Simulation summary

lead zirconate titanate 50/50 (Pb2ZrTiO6) (space group R3m, No. 160), germanium substitutional on titanium (Ge(Ti)) | DD-RSH-CAM (remark: this charge state isn't settled) | displacement of the Ge atom from the lattice site (charge +2) 0.19 Å